compound	symmetry	method	result
ScCo6Ga6	Immm	DFT (r2SCAN)	Sc 3d partial density of states at the Fermi level per eV per Sc atom 0.66; Co 3d partial density of states at the Fermi level per eV per Co atom 0.67; Ga 4s partial density of states at the Fermi level per eV per Ga atom 0.031; Ga 4p partial density of states at the Fermi level per eV per Ga atom 0.22
Hf₄VZn₃	P4/mmm, #123	DFT (r2SCAN)	Hf 5d partial density of states at the Fermi level per eV per Hf atom 0.41; V 3d partial density of states at the Fermi level per eV per V atom 0.45; Zn 3d partial density of states at the Fermi level per eV per Zn atom 0.007
Ti₂Ni₉Al	P4/mmm, #123	DFT (r2SCAN)	Ti 3d partial density of states at the Fermi level per eV per Ti atom 0.11; Ni 3d partial density of states at the Fermi level per eV per Ni atom 0.51; Al 3p partial density of states at the Fermi level per eV per Al atom 0.061
Y₂NiAuAl₆	P4mm, #99	DFT (r2SCAN)	Y 4d partial density of states at the Fermi level per eV per Y atom 0.65; Ni 3d partial density of states at the Fermi level per eV per Ni atom 0.32; Au 5d partial density of states at the Fermi level per eV per Au atom 0.065; Al 3p partial density of states at the Fermi level per eV per Al atom 0.24
Sc₃NiB₇	Cmcm, #63	DFT (r2SCAN)	Sc 3d partial density of states at the Fermi level per eV per Sc atom 0.53; Ni 3d partial density of states at the Fermi level per eV per Ni atom 0.60; B 2p partial density of states at the Fermi level per eV per B atom 0.14
BaSrAuZn	F4̄3m, #216	DFT (r2SCAN)	Ba 5d partial density of states at the Fermi level per eV per Ba atom 1.02; Sr 4d partial density of states at the Fermi level per eV per Sr atom 1.00; Au 5d partial density of states at the Fermi level per eV per Au atom 0.078; Zn 3d partial density of states at the Fermi level per eV per Zn atom 0.006
Rh₃PdB₂	C2/m, #12	DFT (r2SCAN)	Rh 4d partial density of states at the Fermi level per eV per Rh atom 0.84; Pd 4d partial density of states at the Fermi level per eV per Pd atom 0.45; B 2p partial density of states at the Fermi level per eV per B atom 0.17
Hf₂Se₃	C2/m, #12	DFT (r2SCAN)	Hf 5d partial density of states at the Fermi level per eV per Hf atom 0.87; Se 4p partial density of states at the Fermi level per eV per Se atom 0.10
Ti2CuGa3	Cm	DFT (r2SCAN)	Ti 3d partial density of states at the Fermi level per eV per Ti atom 0.79; Cu 3d partial density of states at the Fermi level per eV per Cu atom 0.094; Ga 4s partial density of states at the Fermi level per eV per Ga atom 0.010; Ga 4p partial density of states at the Fermi level per eV per Ga atom 0.087
La₂Ir₃ZnSn₄	P4̄m2, #115	DFT (r2SCAN)	La 5d partial density of states at the Fermi level per eV per La atom 0.71; La 4f partial density of states at the Fermi level per eV per La atom 0.095; Ir 5d partial density of states at the Fermi level per eV per Ir atom 0.63; Zn 3d partial density of states at the Fermi level per eV per Zn atom 0.014; Sn 5s partial density of states at the Fermi level per eV per Sn atom 0.031; Sn 5p partial density of states at the Fermi level per eV per Sn atom 0.41
Mn5Ir	Amm2	DFT (r2SCAN)	Mn 3d partial density of states at the Fermi level per eV per Mn atom 0.54; Ir 5d partial density of states at the Fermi level per eV per Ir atom 0.47
Ti₂CoIr₂AgAl₂	P4̄m2, #115	DFT (r2SCAN)	Ti 3d partial density of states at the Fermi level per eV per Ti atom 0.96; Co 3d partial density of states at the Fermi level per eV per Co atom 0.40; Ir 5d partial density of states at the Fermi level per eV per Ir atom 0.41; Ag 4d partial density of states at the Fermi level per eV per Ag atom 0.19; Al 3p partial density of states at the Fermi level per eV per Al atom 0.38
Nb₃V₃Sn₂	Pmm2, #25	DFT (r2SCAN)	Nb 4d partial density of states at the Fermi level per eV per Nb atom 0.86; V 3d partial density of states at the Fermi level per eV per V atom 1.34; Sn 5s partial density of states at the Fermi level per eV per Sn atom 0.021; Sn 5p partial density of states at the Fermi level per eV per Sn atom 0.18
MgZrSb2	Imm2	r2SCAN+rVV10	Zr 4d partial density of states at the Fermi level per eV per Zr atom 0.43; Sb 5s partial density of states at the Fermi level per eV per Sb atom 0.005; Sb 5p partial density of states at the Fermi level per eV per Sb atom 0.18
MgZr₂Zn	P4mm, #99	DFT (r2SCAN)	Zr 4d partial density of states at the Fermi level per eV per Zr atom 1.11; Zn 3d partial density of states at the Fermi level per eV per Zn atom 0.010
Ni₅Ir₃	P4/mmm, #123	DFT (r2SCAN)	Ni 3d partial density of states at the Fermi level per eV per Ni atom 1.35; Ir 5d partial density of states at the Fermi level per eV per Ir atom 0.79
Ti₅WAl₄	P4/mmm, #123	DFT (r2SCAN)	Ti 3d partial density of states at the Fermi level per eV per Ti atom 0.78; W 5d partial density of states at the Fermi level per eV per W atom 0.42; Al 3p partial density of states at the Fermi level per eV per Al atom 0.15
La₈Ir₃AsTe₄	R3̄m, #166	r2SCAN+rVV10	Te 5p partial density of states at the Fermi level per eV per Te atom 0.11
BaZn₂Ga₂	P4/nmm, #129	DFT (r2SCAN)	Ba 5d partial density of states at the Fermi level per eV per Ba atom 0.58; Zn 3d partial density of states at the Fermi level per eV per Zn atom 0.014; Ga 4s partial density of states at the Fermi level per eV per Ga atom 0.042; Ga 4p partial density of states at the Fermi level per eV per Ga atom 0.55
Ho6CoTe2	P-62m	r2SCAN+rVV10	Ho 5d partial density of states at the Fermi level per eV per Ho atom 0.94; Co 3d partial density of states at the Fermi level per eV per Co atom 0.82; Te 5s partial density of states at the Fermi level per eV per Te atom 0.008; Te 5p partial density of states at the Fermi level per eV per Te atom 0.061
Li₈La₇Ge₁₀	Cmmm, #65	DFT (r2SCAN)	La 5d partial density of states at the Fermi level per eV per La atom 0.25; La 4f partial density of states at the Fermi level per eV per La atom 0.049; Ge 4s partial density of states at the Fermi level per eV per Ge atom 0.005; Ge 4p partial density of states at the Fermi level per eV per Ge atom 0.21
La₂SnAs₄	P4̄m2, #115	r2SCAN+rVV10	La 5d partial density of states at the Fermi level per eV per La atom 0.21; La 4f partial density of states at the Fermi level per eV per La atom 0.055; Sn 5s partial density of states at the Fermi level per eV per Sn atom 0.17; Sn 5p partial density of states at the Fermi level per eV per Sn atom 0.091; As 4s partial density of states at the Fermi level per eV per As atom 0.022; As 4p partial density of states at the Fermi level per eV per As atom 0.20
ScPt2Sn2	P21/m	DFT (r2SCAN)	Sc 3d partial density of states at the Fermi level per eV per Sc atom 0.50; Pt 5d partial density of states at the Fermi level per eV per Pt atom 0.16; Sn 5s partial density of states at the Fermi level per eV per Sn atom 0.063; Sn 5p partial density of states at the Fermi level per eV per Sn atom 0.32
LaPt₂GaAl	P4/nmm, #129	DFT (r2SCAN)	La 5d partial density of states at the Fermi level per eV per La atom 0.86; La 4f partial density of states at the Fermi level per eV per La atom 0.098; Pt 5d partial density of states at the Fermi level per eV per Pt atom 0.29; Ga 4s partial density of states at the Fermi level per eV per Ga atom 0.036; Ga 4p partial density of states at the Fermi level per eV per Ga atom 0.55; Al 3p partial density of states at the Fermi level per eV per Al atom 0.57
BaSr₂Al₄	Immm, #71	DFT (r2SCAN)	Ba 5d partial density of states at the Fermi level per eV per Ba atom 0.67; Sr 4d partial density of states at the Fermi level per eV per Sr atom 0.56; Al 3p partial density of states at the Fermi level per eV per Al atom 0.74
Ca₃MgPd₈	R3m, #160	DFT (r2SCAN)	Ca 3d partial density of states at the Fermi level per eV per Ca atom 0.23; Pd 4d partial density of states at the Fermi level per eV per Pd atom 0.58
Ni₃Sn₄	R3̄m, #166	DFT (r2SCAN)	Ni 3d partial density of states at the Fermi level per eV per Ni atom 0.37; Sn 5s partial density of states at the Fermi level per eV per Sn atom 0.046; Sn 5p partial density of states at the Fermi level per eV per Sn atom 0.26
Sc5MgPt6	Immm	DFT (r2SCAN)	Sc 3d partial density of states at the Fermi level per eV per Sc atom 0.47; Pt 5d partial density of states at the Fermi level per eV per Pt atom 0.22
SrNi₂Al₅	Immm, #71	DFT (r2SCAN)	Sr 4d partial density of states at the Fermi level per eV per Sr atom 0.28; Ni 3d partial density of states at the Fermi level per eV per Ni atom 0.30; Al 3p partial density of states at the Fermi level per eV per Al atom 0.25
LaCuZn₃	Cmcm, #63	DFT (r2SCAN)	La 5d partial density of states at the Fermi level per eV per La atom 1.47; La 4f partial density of states at the Fermi level per eV per La atom 0.12; Cu 3d partial density of states at the Fermi level per eV per Cu atom 0.093; Zn 3d partial density of states at the Fermi level per eV per Zn atom 0.010
Sc3PdCu2	P-3m1	DFT (r2SCAN)	Sc 3d partial density of states at the Fermi level per eV per Sc atom 0.75; Pd 4d partial density of states at the Fermi level per eV per Pd atom 0.17; Cu 3d partial density of states at the Fermi level per eV per Cu atom 0.11
AgNi₄Se₈	F4̄3m, #216	DFT (r2SCAN)	Ag 4d partial density of states at the Fermi level per eV per Ag atom 0.11; Ni 3d partial density of states at the Fermi level per eV per Ni atom 0.63; Se 4p partial density of states at the Fermi level per eV per Se atom 0.52